formula; symmetry; system; theory; remark; result
Cd₂FeNiO₅; No. 46; -; PBE+U; -; volume 12.4 Å³/atom
LaCoAl2; Cmmm; +2% biaxial strain in the (001) plane; DFT (PBEsol); -; theoretical band gap 0.00 eV
GeHf₂O₆; No. 21; -; DFT (PBEsol); -; "density 4.386 g/cm³; mean distance to the nearest neighbour 1.840 Å; lattice constant a 6.029 Å; lattice constant b 10.12 Å; lattice constant c 6.520 Å; mean distance from the Hf site to its 4 nearest neighbours 1.943 Å"
Pt2SSe3; P21/m; -; vdW-DF-cx; doubtful: it relaxed to a cell whose proportions differ from the given one's by over 8%; theoretical band gap 0.00 eV
cubic CrN; -; -; r2SCAN meta-GGA; not the ground state; net magnetic moment 1.46 μB/atom
GaAl₂As₃; No. 156; uniaxially strained by -0.8% along [11̄00]; MS2; -; volume 22.9 Å³/atom
Al2Ru; Fm-3m; on the lattice of Al2Cu; PET-OMAD-S (machine-learned potential); -; lowest optical phonon at the zone centre (negative if imaginary) 287.1 cm⁻¹
NbTa2C3; P-3m1; -; rSCAN; -; density of states within about 0.4 eV of the Fermi level 0.319 states/eV per atom
Si₂N₂O; No. 36; uniaxially strained by -1.2% along [100]; PET-MAD-S 1.6+D3(BJ) (machine-learned potential); -; "energy relative to the unstrained cell 1.399 meV/atom; uniaxial stress, positive in tension -3.211 GPa"
ZrHf₃O₈; No. 12; -; MACE-MPA-0 (machine-learned potential); -; formation energy -3.67 eV/atom
Cd₂SeTe; No. 160; -; PET-OMat-S (machine-learned potential); -; "shear modulus (Hill average) 13.78 GPa; Young's modulus (Hill average) 37.04 GPa; elastic constant C11 62.36 GPa; elastic constant C12 29.96 GPa; elastic constant C13 26.20 GPa; elastic constant C33 65.76 GPa"
InGaAlN₃; No. 8; uniaxially strained by +3% along [100]; PBE+D3(BJ); -; theoretical band gap 1.01 eV